First-principles data

With DFT (PBEsol), we obtain for CuTa (space group Pm-3m) a density of states within about 0.2 eV of the Fermi level of 0.484 states/eV per atom.
With DFT (r2SCAN), we obtain for AgRb₂F₅ (space group P4/mmm) (-1.5% axial strain along [100] at fixed cross-section) a density of states within about 0.2 eV of the Fermi level of 0.633 states/eV per atom, an energy relative to the unstrained cell of 0.894 meV/atom and a uniaxial stress, positive in tension of -0.563 GPa.
With MS-PBEl, we obtain for Pd₂ZrBaSb₂ (space group P-3m1) (+1.5% (0001) biaxial strain) a density of states within about 0.2 eV of the Fermi level of 0.541 states/eV per atom, an energy relative to the unstrained cell of 6.092 meV/atom and a mean in-plane stress, positive in tension of 2.490 GPa.
Calculations on rock-salt gallium antimonide with LDA (VWN) yield a density of states within about 0.2 eV of the Fermi level of 0.564 states/eV per atom and a mean Fermi velocity of 11.48 10⁵ m/s.
With DFT (PBEsol), we obtain for Sc2Ti2BiSb (space group I4mm) a density of states within about 0.2 eV of the Fermi level of 1.108 states/eV per atom.
With DFT (r2SCAN), we obtain for Ni₄Co₅Ir (space group P3m1) a density of states within about 0.2 eV of the Fermi level of 0.821 states/eV per atom, a spin polarisation near the Fermi level of -58.32 % and a largest spin moment on one atom of 1.999 μB.
With DFT (r2SCAN), we obtain for Au₄BaSb₂ (space group R-3m) a density of states within about 0.2 eV of the Fermi level of 0.223 states/eV per atom.
With WC, we obtain for Ni₄Co₄Mn (space group I4/mmm) a density of states within about 0.2 eV of the Fermi level of 1.175 states/eV per atom, a spin polarisation near the Fermi level of -56.15 % and a largest spin moment on one atom of 2.922 μB.
Calculations on Zn₅Fe (space group Cmmm) with DFT (PBEsol) yield a density of states within about 0.2 eV of the Fermi level of 0.398 states/eV per atom, a spin polarisation near the Fermi level of -31.47 % and a largest spin moment on one atom of 1.963 μB.
Calculations on AuIr₃Y₄ (space group P4/mmm) (uniaxial strain ∥ [100]: +1%) with DFT (PBEsol) (remark: doubtful) yield a density of states within about 0.2 eV of the Fermi level of 0.460 states/eV per atom.
Calculations on ZnPd₆Ta (space group P4/mmm) (at a pressure of 3 GPa) with DFT-LDA yield a density of states within about 0.2 eV of the Fermi level of 0.427 states/eV per atom.
With DFT (r2SCAN), we obtain for Ti₂SiWC₄ (space group P3m1) a density of states within about 0.2 eV of the Fermi level of 0.243 states/eV per atom, a shear modulus (Hill average) of 70.48 GPa, a Young's modulus (Hill average) of 189.3 GPa, an elastic constant C11 of 321.2 GPa, an elastic constant C12 of 137.0 GPa and an elastic constant C13 of 134.0 GPa.
With optB88-vdW, we obtain for Sn5C4O (space group R-3m) a density of states within about 0.2 eV of the Fermi level of 0.197 states/eV per atom.
With DFT (PBEsol), we obtain for VNb₆ (space group R-3) (+0.75% (0001) biaxial strain) a density of states within about 0.2 eV of the Fermi level of 1.483 states/eV per atom, an energy relative to the unstrained cell of 1.019 meV/atom and a mean in-plane stress, positive in tension of 1.180 GPa.
Calculations on NiVSi₃ (space group Cmmm) with r²SCAN+rVV10 yield a density of states within about 0.2 eV of the Fermi level of 0.387 states/eV per atom, a spin polarisation near the Fermi level of 34.93 % and a largest spin moment on one atom of 2.008 μB.
Calculations on Ta3Ru3Pd2 (space group Pmmm) with WC yield a density of states within about 0.2 eV of the Fermi level of 0.750 states/eV per atom.
With DFT-LDA, we obtain for Cr3Ge (space group Fm-3m) (-0.5% biaxial strain in the (111) plane) a density of states within about 0.2 eV of the Fermi level of 1.028 states/eV per atom, a mean Fermi velocity of 2.817 10⁵ m/s, a largest spin moment on one atom of 0.000 μB and a spin polarisation near the Fermi level of -54.71 %.
Calculations on Sn₂Rh (space group I4/mcm) with optB86b-vdW yield a density of states within about 0.2 eV of the Fermi level of 0.404 states/eV per atom.
With optB88-vdW, we obtain for Sr3In2SnGe (space group Imm2) a density of states within about 0.2 eV of the Fermi level of 0.287 states/eV per atom.
Calculations on Ca2ZrS2Se2 (space group I4/mmm) (at 3 GPa) with DFT (PBEsol) yield a density of states within about 0.2 eV of the Fermi level of 0.130 states/eV per atom.
With DFT (r2SCAN), we obtain for AuScBa₂Se₆ (space group Fm-3m) a density of states within about 0.2 eV of the Fermi level of 0.635 states/eV per atom.
With DFT (r2SCAN), we obtain for PdFe₅Cr (space group R3m) (remark: doubtful) a density of states within about 0.2 eV of the Fermi level of 0.826 states/eV per atom, a spin polarisation near the Fermi level of -35.24 % and a largest spin moment on one atom of 3.119 μB.
Calculations on Co₃Ir (space group Imm2) with OFR2 yield a density of states within about 0.2 eV of the Fermi level of 0.917 states/eV per atom, a mean Fermi velocity of 3.062 10⁵ m/s, a spin polarisation near the Fermi level of -36.45 % and a largest spin moment on one atom of 1.712 μB.
With DFT (r2SCAN), we obtain for Hf5Se4 (space group I4/m) a density of states within about 0.2 eV of the Fermi level of 0.429 states/eV per atom, a shear modulus (Hill average) of 50.75 GPa, a Young's modulus (Hill average) of 129.1 GPa, an elastic constant C11 of 135.2 GPa, an elastic constant C12 of 61.35 GPa and an elastic constant C13 of 73.88 GPa.